Calculated properties

With rev-vdW-DF2, we obtain for CH3CH(CH3)C(CH3)CH3 adsorbed on Ru/Si-terminated CsCl-type RuSi(110) a closest C(ads)–Si(surf) contact of 2.01 Å and a longest C-C bond length in the adsorbate of 1.55 Å.

With rev-vdW-DF2, we obtain for CH3CH(O)CHN(CH2)CH2 adsorbed on Si-terminated NiSi2(111) a closest C(ads)–Si(surf) contact of 1.99 Å, a closest O(ads)–Si(surf) contact of 1.69 Å, a largest C-N bond length inside the adsorbate of 1.45 Å, a longest C-C bond length in the adsorbate of 1.56 Å and a d_C–O of the adsorbed species of 1.44 Å.

Calculations on HCHO/PtSi(011), Si-terminated, axes b < a < c with rev-vdW-DF2 yield a closest C(ads)–Si(surf) contact of 1.98 Å, a closest O(ads)–Si(surf) contact of 1.68 Å, a d_C–H of the adsorbed species of 1.10 Å and a d_C–O of the adsorbed species of 1.45 Å.

With rev-vdW-DF2, we obtain for CH2CHC/CoSi(100) with mixed Co/Si termination a closest C(ads)–Si(surf) contact of 1.84 Å, a closest C(ads)–Co(surf) contact of 2.12 Å, a longest C-C bond length in the adsorbate of 1.47 Å and a largest C-H bond length inside the adsorbate of 1.10 Å.

Calculations on CHCC/IrSi(011), Si-terminated, axes b < a < c with rev-vdW-DF2 yield a closest C(ads)–Si(surf) contact of 1.86 Å, a closest C(ads)–Ir(surf) contact of 2.19 Å, a longest C-C bond length in the adsorbate of 1.42 Å and a d_C–H of the adsorbed species of 1.10 Å.

With rev-vdW-DF2, we obtain for CH2CH adsorbed on the (111) facet of CoSi2 with Si as the terminating layer a closest C(ads)–Si(surf) contact of 1.85 Å, a closest C(ads)–Co(surf) contact of 2.02 Å, a d_C–H of the adsorbed species of 1.10 Å and a C–C bond distance in the adsorbate of 1.44 Å.

With rev-vdW-DF2, we obtain for cyclo[CH2CH2CHCHCH] adsorbed on Ni/Si-terminated NiSi(010) (axes b < a < c) a closest C(ads)–Si(surf) contact of 1.89 Å and a longest C-C bond length in the adsorbate of 1.57 Å.

Calculations on surface-bound CHNH2 on silicon-terminated C54-TiSi2(111) with rev-vdW-DF2 yield a closest C(ads)–Si(surf) contact of 1.81 Å, a closest C(ads)–Ti(surf) contact of 2.29 Å, a closest N(ads)–Ti(surf) contact of 2.27 Å, a d_C–H of the adsorbed species of 1.09 Å, a d_C–N of the adsorbed species of 1.42 Å and a d_N–H of the adsorbed species of 1.02 Å.

Calculations on CH3CHCHC on the Sc/Si-terminated ScSi(010) surface (c < a < b setting) with rev-vdW-DF2 (remark: the program warned about an electronic state) yield a closest C(ads)–Si(surf) contact of 1.85 Å, a closest C(ads)–Sc(surf) contact of 2.44 Å, a closest H(ads)–Sc(surf) contact of 2.28 Å, a longest C-C bond length in the adsorbate of 1.50 Å and a largest C-H bond length inside the adsorbate of 1.14 Å.

With rev-vdW-DF2, we obtain for chain-C6 adsorbed on Si-terminated Mo3Si(110) (chain-C6: a chain of bare carbon atoms) a closest C(ads)–Si(surf) contact of 1.81 Å, a closest C(ads)–Mo(surf) contact of 2.01 Å and a longest C-C bond length in the adsorbate of 1.46 Å.

Calculations on CHC adsorbed on the (10-12) facet of TaSi2 with Si as the terminating layer with rev-vdW-DF2 yield a closest C(ads)–Si(surf) contact of 1.87 Å, a closest C(ads)–Ta(surf) contact of 2.33 Å, a C–C bond distance in the adsorbate of 1.42 Å and a d_C–H of the adsorbed species of 1.10 Å.

With rev-vdW-DF2, we obtain for cyclo[CH(SiCl3)CHCHCHCH] adsorbed on Si-terminated ZrSi2(021) (axes c < a < b) a closest C(ads)–Si(surf) contact of 1.99 Å, a largest Cl-Si bond length inside the adsorbate of 2.06 Å, a d_Si–C of the adsorbed species of 1.87 Å and a longest C-C bond length in the adsorbate of 1.56 Å.

With rev-vdW-DF2, we obtain for CH2CH on tetragonal WSi2(112) with Si termination a closest C(ads)–Si(surf) contact of 1.92 Å, a largest C-H bond length inside the adsorbate of 1.11 Å and a C–C bond distance in the adsorbate of 1.52 Å.

Calculations on CH3CH2CH2CH2 adsorbed on the (110) facet of tetragonal-phase MoSi2 terminated by molybdenum and silicon with rev-vdW-DF2 yield a closest C(ads)–Si(surf) contact of 1.95 Å, a closest H(ads)–Mo(surf) contact of 2.02 Å and a longest C-C bond length in the adsorbate of 1.53 Å.

Calculations on C2 adsorbed on the (10-12) facet of NbSi2 with Si as the terminating layer with rev-vdW-DF2 yield a closest C(ads)–Si(surf) contact of 1.80 Å, a closest C(ads)–Nb(surf) contact of 2.31 Å and a C–C bond distance in the adsorbate of 1.34 Å.

Calculations on aniline adsorbed on bare β-Si3N4(0001) (undissociated, 0.67 molecules/nm²) with r2SCAN+rVV10 (remark: the surface is metastable, as it has a lower form) yield a shortest bond length between an C atom of the adsorbate and an Si atom of the surface of 1.84 Å, a shortest bond length between an N atom of the adsorbate and an Si atom of the surface of 1.88 Å, a shortest bond length between an C atom of the adsorbate and an N atom of the surface of 1.49 Å, a largest C-C bond length change upon adsorption of 0.180 Å, a maximum change in C–N bond length upon adsorption of 0.071 Å and a maximum change in N–H bond length upon adsorption of 0.018 Å.